Computed values

Formula & Symmetry & Method & Result \\
\hline
TaNb2C3 & P-6m2 & WC & electronic DOS in a window of about ±0.4 eV centered on the Fermi energy 0.743 states/eV per atom \\
TiGe2 (titanium digermanide) & I4/mmm & rSCAN & formation enthalpy -0.22 eV atom⁻¹ \\